DFT results

A surface N atom (bonded to 3 Ga, and to C of the adsorbate; level with the adsorbate-free surface's top heavy atom) beside intact adsorbed acetylacetone (enol) on clean (10-10)-oriented GaN surface (surface coverage 1.01 nm⁻²) was studied in r²SCAN on r²SCAN+rVV10 geometries (remark: at best metastable, as a reacted form is lower), where its Bader atomic charge q(N) in the electronic ground state equals -1.40 e and its N Bader charge (core-hole state, incl. hole charge) equals -1.24 e.
Within r²SCAN on r²SCAN+rVV10 geometries, an N atom (bonded to 2 C and Sn; one of 2 alike) of intact adsorbed Sn(NMe2)4 on pristine tungsten (110) substrate (surface coverage 0.88 nm⁻²) (remark: at best metastable, as a reacted form is lower) is found to have a Bader atomic charge q(N) in the electronic ground state of -1.29 e, a N Bader charge (core-hole state, incl. hole charge) of -1.20 e and a Bader electrons gained by the adsorbate upon core-hole creation (overestimates the charge transfer) of 0.64.
An N atom (in N2, which has no bond to the surface; bonded to N; one of 2 alike) of reacted N2O (split into N2 (with no bond to the surface) and O (on Si)) on Si0.5Ge0.5(100)-(2×1):Cl with one Cl per dimer atom (surface coverage 0.82 nm⁻²) was studied in r²SCAN on r²SCAN+rVV10 geometries (remark: one random arrangement of the alloy; other products may be lower), where its Bader atomic charge q(N) in the electronic ground state equals 0.06 e.
A surface N atom (bonded to 5 Ti, and to W of the adsorbate; 0.1 Å below the adsorbate-free surface's top heavy atom) beside the adsorbed product of the step WF5* → WF4* + F* (earlier: WF6 dissociates at its bond to F) on clean (100)-oriented TiN surface (surface coverage 0.86 nm⁻²) was studied in r²SCAN on r²SCAN+rVV10 geometries (remark: the product may have lower forms), where its Bader atomic charge q(N) in the electronic ground state equals -1.64 e and its N Bader charge (core-hole state, incl. hole charge) equals -1.41 e.
An N atom (in N2, which has no bond to the surface; bonded to N; accepting an H bond from O; one of 2 alike) of reacted N2O (split into N2 (with no bond to the surface) and O (on Ge)) on (2×1)-reconstructed Ge(100) surface with one Ge–OH and one Ge–H per dimer, all Ge–OH on the same side of the row (surface coverage 0.78 nm⁻²) was studied in r²SCAN on r²SCAN+rVV10 geometries (remark: other products may be lower), where its Bader atomic charge q(N) in the electronic ground state equals 0.07 e.
Within r²SCAN, a Ga substitutional on Al paired with a S substitutional on N in AlN (q = -1) is found to have an average Bader charge of 2 N atoms 4.1 Å from the defect center of -2.42 e and a q_Bader(N) for one atom 4.2 Å from the defect center of -2.42 e.
An N atom (bonded to 2 C and Ta; one of 3 alike) of intact adsorbed Ta(NMe2)5 on bare m-HfO2(-111) surface (surface coverage 0.76 nm⁻²) was studied in r²SCAN on r²SCAN+rVV10 geometries (remark: partly dissociated, with a bond stretched by over 18%), where its Bader atomic charge q(N) in the electronic ground state equals -1.27 e, its N Bader charge (core-hole state, incl. hole charge) equals -1.19 e, its Bader electrons gained by the adsorbate upon core-hole creation (overestimates the charge transfer) equals 0.18 and its full span of initial-state N 1s XPS shifts within the set of like atoms (highest − lowest) equals 0.19 eV.
An N atom (in C6H18N3Ti; bonded to 2 C and Ti; accepting an H bond from O; one of 3 alike) of the adsorbed product of the step O-H* + Ti(NMe2)4 → O-Ti(NMe2)3* + HNMe2 on (0001) face of hexagonal-phase La2O3 after hydroxylation, with OH at an areal density of 10.0 nm⁻² (surface coverage 0.83 nm⁻²) was studied in r²SCAN on r²SCAN+rVV10 geometries (remark: one of several forms of this termination; the surface is metastable, as it has a lower form; the product may have lower forms), where its Bader atomic charge q(N) in the electronic ground state equals -1.28 e and its full span of initial-state N 1s XPS shifts within the set of like atoms (highest − lowest) equals 0.11 eV.
A surface N atom (bonded to 2 Si, and to B of the adsorbate; level with the adsorbate-free surface's top heavy atom) beside reacted BCl3 (split into BCl2 (on N) and Cl (on Si)) on bare β-Si3N4(10-10) (coverage 0.76 per nm²) was studied in r²SCAN on r²SCAN+rVV10 geometries (remark: other products may be lower), where its Bader atomic charge q(N) in the electronic ground state equals -2.25 e and its N Bader charge (core-hole state, incl. hole charge) equals -1.72 e.
Within r²SCAN on r²SCAN+rVV10 geometries, an N atom (in C6H17HfN2O; bonded to 2 C and Hf; one of 2 alike) of the adsorbed product of the step O-Hf(NEtMe)3* + H2O → O-Hf(NEtMe)2(OH)* + HNEtMe (earlier: Hf(NEtMe)4 binds at O-H and loses NEtMe as HNEtMe) on (001)-oriented monoclinic ZrO2 after surface hydroxylation (7.5 × 10¹⁴ OH/cm² in bridging sites) (surface coverage 0.93 nm⁻²) (remark: the product may have lower forms) is found to have a Bader atomic charge q(N) in the electronic ground state of -1.31 e, a N Bader charge (core-hole state, incl. hole charge) of -1.20 e, a Bader electrons gained by the adsorbate upon core-hole creation (overestimates the charge transfer) of 0.16 and a full span of initial-state N 1s XPS shifts within the set of like atoms (highest − lowest) of 0.19 eV.
Within r²SCAN on r²SCAN+rVV10 geometries, an N atom (in C16H41HfN4; bonded to 2 C and Hf; one of 3 alike) of reacted Hf(NEt2)4 (turned into C16H41HfN4 (with H from the slab, on O)) on non-crystalline Al2O3 carrying 7.2 OH per nm² of surface (surface coverage 0.45 nm⁻²) (remark: one small patch, and a learned potential made the glass; the surface is metastable, as it has a lower form; other products may be lower) is found to have a Bader atomic charge q(N) in the electronic ground state of -1.31 e, a N Bader charge (core-hole state, incl. hole charge) of -1.20 e, a Bader electrons gained by the adsorbate upon core-hole creation (overestimates the charge transfer) of 0.11 and a full span of initial-state N 1s XPS shifts within the set of like atoms (highest − lowest) of 0.09 eV.
Within r²SCAN, N on B's site next to interstitial H in h-BN in P63/mmc (at the measured lattice, charge +1, atom: N with 1 H at 1.05 Å and 3 N at 1.47 Å, part of the defect) is found to have a ground-state q_Bader(N) of -0.18 e and a change in N Bader charge relative to the perfect crystal of 2.04 e.